Relaxed structures from a DFT study of these cases:
- bulk monoclinic (P21/c) ZrO2; clamped to the polar phase's lattice in its (001) plane, twofold axis a along the polar phase's long axis
- bulk rock-salt TaN; stress-free
- a shorted capacitor of monoclinic (P21/c) ZrO2 (001) between Ta-ended TaN(111) electrodes; 8 cation planes thick, clamped to the polar phase's lattice, twofold axis a along the polar phase's long axis, rock-salt TaN strained to fit the film, abrupt single-domain model

They can include metastable forms, forms that only their symmetry keeps from distorting, and reference structures, such as a clean host or a free molecule. Many lattices were held, and may come from another functional. Learned potentials proposed many of the starting structures, and made any amorphous part.

A periodic stack of film and electrode (30 N, 96 O, 40 Ta and 48 Zr atoms), relaxed in r2SCAN+rVV10 with its third lattice vector free:
214
Lattice="5.2694 0 0 0 15.1772 0 -1.5737 -3.9295 31.338" pbc="T T T"
Zr 2.796 12.382 0.004
Zr 2.68 7.305 0.236
O 1.753 4.025 0.52
O 1.524 9.025 0.475
O 3.863 0.831 0.983
O 1.173 1.212 1.147
O 3.949 10.909 1.17
O 3.922 5.849 1.292
O 1.296 11.497 1.3
O 1.23 6.345 1.423
O 3.595 8.257 1.858
O 3.386 13.313 1.944
Zr 2.412 -0.128 2.258
O 3.34 2.982 2.286
Zr 2.368 9.904 2.294
Zr 2.387 4.734 2.44
Zr 5.026 1.963 2.634
Zr 4.962 12.139 2.656
Zr 4.998 7.016 2.809
O 0.754 13.902 2.793
O 0.669 3.739 2.978
O 0.901 8.69 3.084
O 3.875 0.441 3.648
O 3.845 10.554 3.723
O 3.863 5.467 3.841
O 1.352 0.96 3.851
O 1.293 11.073 3.884
O 1.312 5.96 4.004
O 4.289 7.826 4.639
O 4.39 12.86 4.586
Zr 0.181 -0.579 4.847
O 4.533 2.595 4.797
Zr 0.181 9.525 4.918
Zr 0.156 4.406 4.994
Zr 2.823 1.608 5.292
Zr 2.805 11.706 5.293
Zr 2.788 6.619 5.4
O 1.876 3.389 5.532
O 1.769 13.469 5.486
O 1.693 8.342 5.661
O 3.966 0.036 6.266
O 3.947 10.155 6.33
O 3.957 5.078 6.411
O 1.222 0.564 6.467
O 1.229 10.679 6.509
O 1.217 5.582 6.602
O 3.42 12.45 7.224
O 3.334 2.25 7.347
O 3.436 7.377 7.322
Zr 2.361 9.118 7.544
Zr 2.376 14.196 7.467
Zr 2.378 4.039 7.582
Zr -0.256 1.198 7.894
Zr -0.273 11.312 7.918
Zr -0.263 6.231 8.003
O 0.703 2.981 8.136
O 0.783 13.065 8.122
O 0.799 7.969 8.246
O 3.858 -0.348 8.879
O 3.866 9.751 8.95
O 3.851 4.679 9.005
O 1.331 0.17 9.076
O 1.318 10.274 9.132
O 1.324 5.196 9.202
O 4.384 12.057 9.835
O 4.479 1.868 9.942
O 4.4 6.961 9.959
Zr 0.176 13.795 10.077
Zr 0.168 3.65 10.186
Zr 0.186 8.713 10.164
Zr 2.805 0.81 10.498
Zr 2.822 10.908 10.537
Zr 2.807 5.829 10.614
O 1.847 2.598 10.733
O 1.747 12.648 10.76
O 1.763 7.575 10.857
O 3.965 -0.734 11.479
O 3.961 4.284 11.613
O 3.954 9.346 11.572
O 1.226 -0.23 11.669
O 1.216 4.812 11.814
O 1.235 9.87 11.752
O 3.489 11.683 12.42
O 3.308 1.461 12.546
O 3.413 6.556 12.595
Zr 2.394 13.407 12.68
Zr 2.359 3.24 12.787
Zr 2.377 8.319 12.789
Zr -0.243 0.441 13.086
Zr -0.268 5.427 13.233
Zr -0.268 10.499 13.164
O 0.651 2.251 13.285
O 0.894 12.198 13.442
O 0.792 7.164 13.495
O 3.87 -1.113 14.078
O 1.319 -0.62 14.24
O 3.829 3.888 14.228
O 3.888 8.951 14.197
O 1.307 4.406 14.433
O 1.337 9.47 14.359
O 4.281 11.334 14.998
O 4.51 1.109 15.101
O 4.428 6.122 15.288
Zr 0.185 13.008 15.273
Zr 0.156 2.884 15.447
Zr 0.22 7.885 15.425
Zr 2.796 0.112 15.643
O 1.838 1.862 15.801
Zr 2.77 4.976 15.822
Zr 2.814 10.119 15.788
O 1.796 6.711 16.136
O 1.587 11.766 16.224
O 3.952 -1.499 16.659
O 1.26 -1.004 16.79
O 3.886 8.525 16.781
O 4.008 3.635 16.933
O 1.232 9.114 16.911
O 1.319 4.016 17.098
O 3.432 0.822 17.561
O 3.658 10.997 17.607
Zr 2.502 12.716 17.846
Zr 2.385 7.641 18.076
Zr -0.234 -0.264 18.164
Zr 2.458 2.529 18.179
Zr -0.088 5.057 18.289
O 3.213 5.785 18.405
Zr -0.346 9.545 18.356
O 0.383 7.081 18.498
O 0.753 1.441 18.563
O 4.147 -1.923 19.347
O 1.707 -0.892 19.276
O 1.592 11.727 19.519
O 1.5 9.013 19.562
Ta 3.142 5.746 20.544
Ta 0.618 1.329 20.611
Ta 0.598 7.288 20.614
Ta 3.275 -0.386 20.706
Ta 0.71 -1.912 20.778
Ta 3.249 8.828 20.769
Ta 3.389 11.774 20.78
Ta 0.607 4.254 20.891
Ta 0.713 10.374 20.931
Ta 3.23 2.732 20.966
N -1.073 1.044 21.948
N 4.162 7.248 21.912
N -1.039 -1.856 21.995
N 4.111 4.395 22.008
N 1.428 -0.308 22.054
N 1.454 5.858 22.12
N -1.064 10.311 22.079
N 1.411 2.633 22.196
N 1.361 8.768 22.198
N 1.431 11.879 22.25
Ta 2.415 4.247 23.328
Ta 2.499 -1.803 23.418
Ta 2.47 1.187 23.383
Ta -0.484 2.645 23.361
Ta -0.433 5.801 23.406
Ta 2.496 7.369 23.369
Ta -0.441 -0.36 23.453
Ta -0.459 8.764 23.468
Ta 2.469 10.34 23.476
Ta -0.483 11.833 23.527
N 0.594 1.205 24.525
N 0.563 4.201 24.483
N 0.656 7.286 24.521
N 0.639 -1.847 24.611
N 0.589 10.317 24.641
N 2.97 2.76 24.811
N 3.019 5.775 24.78
N 3.014 -0.29 24.895
N 2.952 8.804 24.898
N 3.048 11.89 24.938
Ta -1.178 4.259 25.894
Ta 1.139 5.752 25.945
Ta 1.139 -0.272 26.038
Ta -1.219 1.273 25.968
Ta 1.11 2.716 26.003
Ta -1.202 7.327 25.953
Ta -1.229 10.289 26.013
Ta -1.176 -1.729 26.059
Ta 1.112 8.721 26.051
Ta 1.196 11.844 26.094
N 2.199 -1.717 27.225
N 2.178 4.212 27.17
N 2.247 7.323 27.222
N -0.597 5.78 27.342
N 2.154 10.232 27.3
N 2.181 1.222 27.368
N -0.622 2.771 27.426
N -0.503 11.697 27.409
N -0.586 -0.13 27.474
N -0.553 8.843 27.508
Ta 3.003 -3.34 28.527
Ta 0.38 -1.818 28.454
Ta 2.896 5.717 28.489
Ta 2.899 2.827 28.643
Ta 0.22 4.318 28.64
Ta 0.335 1.301 28.714
Ta 0.359 7.264 28.651
Ta 2.992 -0.415 28.811
Ta 3.011 8.804 28.806
Ta 0.466 10.347 28.874
O 2.017 4.365 29.902
O 2.109 7.079 29.858
O 1.902 1.807 30.145
O -0.538 2.838 30.074
O 2.856 -0.527 30.859
O 3.225 9.012 30.922
O 0.395 10.308 31.013
Zr -1.315 6.546 31.065
Zr 3.696 11.036 31.13
Zr 1.149 -1.612 31.24
Zr -1.428 1.179 31.257
